Relaxed structures from a DFT study of As on P's site in GaAl3P4 (P-43m)

They can include metastable forms and reference structures, such as a clean host or a free molecule. Learned potentials proposed many of the starting structures, and made any amorphous part.

A periodic cell (Al18AsGa6P23), relaxed in r2SCAN:
48
Lattice="-5.4726 -5.4726 5.4726 -5.4726 5.4726 5.4726 -5.4726 0 -10.9453" pbc="T T T"
P -6.852 1.367 -6.837
Al -8.17 -2.696 -5.515
Ga -5.462 0.008 -5.479
Al -8.211 2.736 -5.471
As -9.572 -4.1 -4.107
P -6.827 -1.355 -4.107
P -9.573 1.368 -4.107
Al -10.982 -2.697 -2.705
Al -5.471 -2.735 -2.738
Al -8.206 0.002 -2.739
Al -2.738 -0.004 -2.747
Al -10.939 2.735 -2.746
Al -5.463 2.73 -2.74
P -9.574 -1.356 -1.362
P -4.102 -1.369 -1.374
P -12.301 1.366 -1.381
P -6.839 1.369 -1.373
P -9.575 4.088 -1.36
Al -8.206 -2.734 -0.003
Ga -10.94 0.008 0.008
Ga -5.472 -0.003 -0.008
Al -8.206 2.727 0.005
P -9.568 -4.104 1.362
P -12.301 -1.38 1.366
P -6.841 -1.366 1.365
P -9.573 1.369 1.378
P -4.104 1.369 1.355
P -6.838 4.098 1.367
Al -5.475 -2.733 2.732
Al -8.207 -0.003 2.737
Al -2.736 0.009 2.72
Al -5.47 2.727 2.728
Al -13.644 -0.037 2.771
P -6.852 -4.103 4.087
P -9.575 -1.37 4.102
P -4.104 -1.354 4.085
P -12.301 1.37 4.112
P -6.842 1.369 4.101
P -4.102 4.092 4.089
Ga -5.504 5.441 5.436
Al -8.208 -2.736 5.467
Ga -10.939 -0.003 5.478
Ga -5.47 0.003 5.468
Al -8.216 2.73 5.468
P -6.852 -1.356 6.834
P -9.58 1.371 6.843
P -6.852 4.091 6.836
Al -8.214 0.007 8.207

A periodic cell (Al18AsGa6P23, charge +2), relaxed in r2SCAN with forces of up to 0.12 eV/Å left:
48
Lattice="-5.4726 -5.4726 5.4726 -5.4726 5.4726 5.4726 -5.4726 0 -10.9453" pbc="T T T"
P -6.885 -1.384 -9.509
P -6.959 1.325 -6.76
P -9.593 4.108 -6.818
Al -8.141 -2.564 -5.482
Ga -5.38 0.051 -5.507
Al -8.295 2.717 -5.417
P -6.686 -1.318 -4.161
P -9.623 1.34 -4.067
As -9.382 -3.658 -3.658
Al -8.136 -0.032 -2.853
Al -2.746 -0.004 -2.773
Al -11.374 -2.668 -2.673
Al -10.925 2.743 -2.707
Al -5.465 2.712 -2.744
P -9.337 -1.839 -1.846
P -4.074 -1.356 -1.371
P -6.851 1.329 -1.404
P -12.361 1.403 -1.364
P -9.546 4.103 -1.374
Al -8.113 -2.828 -0.042
Ga -5.476 -0.011 -0.019
Al -8.171 2.731 -0.035
Ga -11.177 0.209 0.218
P -9.541 -4.066 1.343
P -6.856 -1.369 1.328
P -9.516 1.352 1.346
P -12.352 -1.397 1.38
P -4.136 1.366 1.368
P -6.834 4.099 1.36
Al -5.499 -2.721 2.715
Al -8.199 -0.04 2.738
Al -10.887 2.743 2.732
Al -5.513 2.72 2.732
Al -2.816 0.006 2.753
Al -13.575 -0.005 2.875
P -6.882 -4.066 4.094
P -9.583 -1.395 4.081
P -4.16 -1.362 4.111
P -12.151 1.325 4.14
P -6.866 1.362 4.106
Ga -5.752 5.276 5.292
Al -8.277 -2.743 5.473
Ga -10.871 -0.048 5.506
Ga -5.505 0.012 5.478
Al -8.231 2.718 5.474
P -6.981 -1.291 6.804
P -9.599 1.389 6.862
Al -8.279 0.05 8.228

A periodic cell (Al36AsGa12P47), relaxed in r2SCAN:
96
Lattice="5.4726 10.9453 5.4726 5.4726 5.4726 -10.9453 -5.4726 10.9453 -5.4726" pbc="T T T"
Al 0.002 13.68 -13.684
P 1.367 15.041 -12.305
Ga 0.001 10.949 -10.947
Al 2.736 13.676 -10.941
Ga 0.001 16.422 -10.944
Al 2.734 19.153 -10.942
P 4.092 9.586 -9.577
P 1.372 12.314 -9.577
P 4.105 15.048 -9.58
P -1.367 15.052 -9.578
P 1.371 17.788 -9.57
P 4.104 20.523 -9.578
Al 0 8.21 -8.208
Al 5.438 8.242 -8.174
Al 2.728 10.947 -8.208
Al 0.008 13.683 -8.22
Al 5.471 13.682 -8.208
Al 2.738 16.412 -8.209
Al 5.474 19.155 -8.21
Al 2.737 21.888 -8.208
P -1.361 12.319 -6.86
P 4.088 6.844 -6.833
P 1.367 9.579 -6.839
P 6.84 9.586 -6.83
P 4.1 12.314 -6.844
P 1.368 15.048 -6.842
P 6.842 15.047 -6.842
P 4.101 17.791 -6.847
P 1.369 20.522 -6.841
P 6.841 20.522 -6.841
P 4.101 23.263 -6.846
Al 2.738 2.738 -5.472
Ga -0.001 5.476 -5.472
Al -2.739 8.207 -5.471
Al 2.727 8.209 -5.466
Ga -0.001 10.951 -5.473
Ga 5.472 10.953 -5.465
Al -2.701 13.714 -5.506
Al 2.738 13.683 -5.473
Al 8.201 13.673 -5.47
Ga 0.007 16.425 -5.473
Ga 5.472 16.419 -5.475
Al 2.741 19.158 -5.473
Al 8.206 19.152 -5.471
P 1.369 6.842 -4.102
P -1.356 9.565 -4.107
P 4.103 9.575 -4.106
As -4.098 12.317 -4.097
P 1.376 12.314 -4.103
P 6.838 12.316 -4.093
P 9.566 15.038 -4.104
P -1.357 15.059 -4.105
P 4.104 15.05 -4.104
P 1.379 17.788 -4.108
P 6.84 17.788 -4.102
P 4.107 20.525 -4.104
Al -2.735 5.47 -2.734
Al 2.736 5.475 -2.744
Al 0.006 8.202 -2.735
Al 5.472 8.21 -2.734
Al -2.699 10.907 -2.702
Al 2.737 10.94 -2.734
Al 0.004 13.679 -2.739
Al 5.472 13.685 -2.732
Al 2.737 16.416 -2.736
Al 8.207 16.416 -2.738
Al 0.003 19.145 -2.745
Al 2.734 21.888 -2.738
P 1.369 4.112 -1.38
P -1.37 6.844 -1.369
P 4.101 6.841 -1.373
P 1.366 9.576 -1.367
P -1.363 12.319 -1.364
P 4.099 12.318 -1.371
P 1.368 15.049 -1.369
P 6.841 15.052 -1.366
P -1.376 17.79 -1.376
P 4.1 17.79 -1.372
P 1.368 20.51 -1.38
Ga 0.001 5.473 0.001
Al 2.738 8.209 -0.001
Ga 0.004 10.95 0.004
Ga 5.471 10.946 0
Al 2.736 13.682 0.002
Ga -0.002 16.421 -0.003
P 1.37 6.846 1.37
P 4.104 9.574 1.369
P 1.372 12.316 1.372
P 6.844 12.316 1.368
P 4.104 15.05 1.368
P 1.371 17.784 1.371
Al 2.733 5.47 2.733
Al 2.732 10.941 2.732
Al 5.474 13.679 2.734
P 4.091 12.317 4.091
Ga 5.442 10.915 5.441

A periodic cell (Al18AsGa6P23), relaxed in HSE06:
48
Lattice="-5.4726 -5.4726 5.4726 -5.4726 5.4726 5.4726 -5.4726 0 -10.9453" pbc="T T T"
P -6.852 1.367 -6.837
Al -8.17 -2.696 -5.515
Ga -5.462 0.008 -5.479
Al -8.211 2.736 -5.471
As -9.572 -4.1 -4.107
P -6.827 -1.355 -4.107
P -9.573 1.368 -4.107
Al -10.982 -2.697 -2.705
Al -5.471 -2.735 -2.738
Al -8.206 0.002 -2.739
Al -2.738 -0.004 -2.747
Al -10.939 2.735 -2.746
Al -5.463 2.73 -2.74
P -9.574 -1.356 -1.362
P -4.102 -1.369 -1.374
P -12.301 1.366 -1.381
P -6.839 1.369 -1.373
P -9.575 4.088 -1.36
Al -8.206 -2.734 -0.003
Ga -10.94 0.008 0.008
Ga -5.472 -0.003 -0.008
Al -8.206 2.727 0.005
P -9.568 -4.104 1.362
P -12.301 -1.38 1.366
P -6.841 -1.366 1.365
P -9.573 1.369 1.378
P -4.104 1.369 1.355
P -6.838 4.098 1.367
Al -5.475 -2.733 2.732
Al -8.207 -0.003 2.737
Al -2.736 0.009 2.72
Al -5.47 2.727 2.728
Al -13.644 -0.037 2.771
P -6.852 -4.103 4.087
P -9.575 -1.37 4.102
P -4.104 -1.354 4.085
P -12.301 1.37 4.112
P -6.842 1.369 4.101
P -4.102 4.092 4.089
Ga -5.504 5.441 5.436
Al -8.208 -2.736 5.467
Ga -10.939 -0.003 5.478
Ga -5.47 0.003 5.468
Al -8.216 2.73 5.468
P -6.852 -1.356 6.834
P -9.58 1.371 6.843
P -6.852 4.091 6.836
Al -8.214 0.007 8.207

A periodic cell (Al18AsGa6P23, charge +2), relaxed in HSE06 with forces of up to 0.17 eV/Å left:
48
Lattice="-5.4726 -5.4726 5.4726 -5.4726 5.4726 5.4726 -5.4726 0 -10.9453" pbc="T T T"
P -6.891 -1.389 -9.496
P -6.963 1.318 -6.753
P -9.591 4.11 -6.813
Al -8.138 -2.56 -5.479
Ga -5.366 0.06 -5.509
Al -8.299 2.715 -5.416
P -6.676 -1.311 -4.168
P -9.619 1.332 -4.066
As -9.375 -3.645 -3.64
Al -8.135 -0.041 -2.856
Al -2.748 -0.001 -2.768
Al -11.386 -2.668 -2.673
Al -10.915 2.742 -2.711
Al -5.464 2.709 -2.732
P -9.333 -1.858 -1.864
P -4.077 -1.361 -1.374
P -6.865 1.328 -1.406
P -12.364 1.41 -1.374
P -9.542 4.104 -1.377
Al -8.109 -2.832 -0.048
Ga -5.479 -0.008 -0.029
Al -8.176 2.731 -0.034
Ga -11.195 0.224 0.228
P -6.861 -1.366 1.32
P -9.517 1.35 1.35
P -9.534 -4.055 1.35
P -12.351 -1.405 1.384
P -4.147 1.367 1.367
P -6.844 4.092 1.37
Al -5.499 -2.718 2.706
Al -8.199 -0.043 2.739
Al -10.889 2.743 2.732
Al -5.509 2.723 2.736
Al -2.824 0.013 2.751
Al -13.567 -0.005 2.88
P -6.881 -4.057 4.09
P -9.576 -1.398 4.085
P -4.154 -1.37 4.105
P -12.137 1.317 4.149
P -6.869 1.366 4.101
Ga -5.77 5.263 5.282
Al -8.276 -2.747 5.479
Ga -10.866 -0.06 5.521
Ga -5.5 0.015 5.464
Al -8.229 2.723 5.471
P -6.979 -1.28 6.793
P -9.592 1.395 6.86
Al -8.283 0.048 8.227

A periodic cell (Al18AsGa6P23), relaxed in DD-RSH-CAM:
48
Lattice="-5.4726 -5.4726 5.4726 -5.4726 5.4726 5.4726 -5.4726 0 -10.9453" pbc="T T T"
P -6.857 1.372 -6.842
Al -8.17 -2.695 -5.515
Ga -5.462 0.007 -5.48
Al -8.212 2.736 -5.471
As -9.567 -4.095 -4.102
P -6.832 -1.36 -4.1
P -9.568 1.373 -4.102
Al -10.982 -2.698 -2.704
Al -5.471 -2.735 -2.738
Al -8.207 0.003 -2.739
Al -2.738 -0.003 -2.747
Al -10.94 2.735 -2.746
Al -5.463 2.729 -2.74
P -6.834 -4.097 -1.365
P -9.568 -1.362 -1.368
P -4.096 -1.375 -1.38
P -12.306 1.372 -1.386
P -6.844 1.375 -1.378
P -9.569 4.082 -1.366
Al -8.206 -2.734 -0.003
Ga -10.94 0.007 0.007
Ga -5.472 -0.004 -0.009
Al -8.206 2.728 0.005
P -9.563 -4.098 1.368
P -12.307 -1.385 1.372
P -6.847 -1.372 1.371
P -9.568 1.374 1.383
P -4.099 1.374 1.36
P -6.844 4.093 1.373
Al -5.475 -2.733 2.732
Al -8.207 -0.002 2.737
Al -2.736 0.01 2.72
Al -5.471 2.727 2.728
Al -13.644 -0.036 2.771
P -6.857 -4.098 4.083
P -9.569 -1.376 4.096
P -4.098 -1.36 4.079
P -6.848 1.374 4.096
P -4.096 4.086 4.083
Ga -5.503 5.44 5.436
Al -8.208 -2.736 5.467
Ga -10.939 -0.004 5.477
Ga -5.47 0.002 5.468
Al -8.217 2.73 5.469
P -6.858 -1.361 6.84
P -9.575 1.376 6.849
P -6.858 4.086 6.843
Al -8.214 0.008 8.207

A periodic cell (Al18AsGa6P23, charge +2), relaxed in DD-RSH-CAM with forces of up to 0.12 eV/Å left:
48
Lattice="-5.4726 -5.4726 5.4726 -5.4726 5.4726 5.4726 -5.4726 0 -10.9453" pbc="T T T"
P -6.891 -1.39 -9.492
P -6.97 1.318 -6.753
P -9.589 4.11 -6.814
Al -8.137 -2.563 -5.483
Ga -5.367 0.061 -5.51
Al -8.301 2.716 -5.415
P -6.68 -1.315 -4.165
P -9.618 1.334 -4.063
As -9.377 -3.641 -3.636
Al -8.137 -0.041 -2.855
Al -2.746 0.001 -2.766
Al -11.394 -2.666 -2.67
Al -10.915 2.743 -2.711
Al -5.464 2.708 -2.732
P -9.338 -1.858 -1.863
P -4.073 -1.364 -1.377
P -6.867 1.329 -1.409
P -12.363 1.41 -1.378
P -9.539 4.101 -1.379
Al -8.111 -2.83 -0.049
Ga -5.477 -0.008 -0.029
Al -8.176 2.73 -0.034
Ga -11.185 0.212 0.218
P -6.863 -1.368 1.322
P -9.531 -4.053 1.353
P -12.351 -1.41 1.384
P -9.513 1.35 1.35
P -4.145 1.37 1.37
P -6.848 4.089 1.373
Al -5.499 -2.717 2.706
Al -8.198 -0.043 2.739
Al -2.824 0.012 2.75
Al -10.887 2.741 2.728
Al -5.508 2.725 2.737
Al -13.566 -0.008 2.877
P -6.881 -4.052 4.089
P -9.575 -1.4 4.082
P -4.152 -1.372 4.102
P -12.14 1.32 4.145
P -6.872 1.369 4.098
Ga -5.76 5.274 5.294
Al -8.277 -2.747 5.478
Ga -10.867 -0.06 5.521
Ga -5.5 0.015 5.464
Al -8.226 2.725 5.473
P -6.986 -1.279 6.794
P -9.59 1.399 6.862
Al -8.284 0.05 8.228
